First-principles data

[r²SCAN+rVV10] freestanding (0001)-oriented film of wurtzite AlN (P63mc, 6 cation layers thick), 2×2 in-plane supercell, A = 33 Å², 2 NH2⁻ added to the positive termination and an equal number of H⁺ to the negative one (remark: not checked against measurements): average bond length of 3-fold coordinated N at the negative polar surface = 1.79 Å, average Bader charge of 3-fold cation-coordinated nitrogen at the negatively polarized surface = -2.35 e, mean bond length ⟨d⟩ between NH and its 3 cation neighbours on the face with negative bound charge = 1.89 Å, average net Bader charge of 3-fold cation-coordinated NH at the negative polar surface = -1.63 e
[r²SCAN+rVV10] freestanding (10-10)-oriented film of wurtzite GaN (P63mc, 6 cation layers thick), biaxial strain ε = -2%, bare surfaces (remark: not checked against measurements): average surface M–N_3c bond length = 1.86 Å, mean QTAIM charge of surface N with 3 nearest-neighbour cations = -1.54 e, average surface M–N_4c bond length = 1.92 Å, mean QTAIM charge of surface N with 4 nearest-neighbour cations = -1.60 e